DFT results

Task: estimate the LAK on r2SCAN+rVV10 geometries result for hexagonal WSe2 (2H, P63/mmc) with 6.25% Cl occupancy of the Se site (2.0×10²¹ Cl atoms/cm³) (layered bulk, neutral dopants in a periodic supercell, undoped r2SCAN+rVV10 lattice parameters, without SOC) (remark: not checked against measurements).
Answer: energy of the conduction valley at 0.25 along K→H above the CBM, undoped host 0.263 eV, doped-minus-undoped energy of the conduction valley at 0.25 of the way from K to H relative to the conduction band edge 0.142 eV, undoped-host depth of the valence-band extremum at K below the valence-band edge 0.223 eV and variation with doping of the valence-band valley depth at K below the VB maximum -0.050 eV

Q: What does LAK on r2SCAN+rVV10 geometries give for Te-substituted 2H-WSe2 (P63/mmc, 1% of Se replaced, N_Te = 3.2×10²⁰ cm⁻³) (layered bulk, neutral dopants in a periodic supercell, undoped r2SCAN+rVV10 lattice parameters, without SOC) (remark: not checked against measurements)?
A: The energy of the conduction valley at 0.25 along K→H above the CBM, undoped host is 0.260 eV, the doped-minus-undoped energy of the conduction valley at 0.25 of the way from K to H relative to the conduction band edge is 0.006 eV, the undoped-host depth of the valence-band extremum at K below the valence-band edge is 0.223 eV and the variation with doping of the valence-band valley depth at K below the VB maximum is -0.006 eV.

Q: What does LAK on r2SCAN+rVV10 geometries give for Ge-substituted 2H-WS2 (P63/mmc, 2.08% of S replaced, N_Ge = 7.7×10²⁰ cm⁻³) (bulk vdW solid, neutral dopant array, undoped-host lattice parameters from r2SCAN+rVV10, site point group 3m, SOC off) (remark: not checked against measurements; another form is close in energy, and other methods may prefer it)?
A: The energy of the conduction valley at 0.25 along K→H above the CBM, undoped host is 0.164 eV and the doped-minus-undoped energy of the conduction valley at 0.25 of the way from K to H relative to the conduction band edge is 0.027 eV.

Task: estimate the LAK on r2SCAN+rVV10 geometries result for 2H-MoSe2 (P63/mmc) with Ti on 4.17% of the Mo sites (6.7×10²⁰ cm⁻³) (bulk layered crystal, periodic array of neutral dopants, at the undoped r2SCAN+rVV10 lattice, no spin-orbit coupling) (remark: not checked against measurements).
Answer: energy of the conduction valley at 0.25 along K→H above the CBM, undoped host 0.172 eV, doped-minus-undoped energy of the conduction valley at 0.25 of the way from K to H relative to the conduction band edge 0.002 eV, undoped-host depth of the valence-band extremum at K below the valence-band edge 0.315 eV and variation with doping of the valence-band valley depth at K below the VB maximum -0.073 eV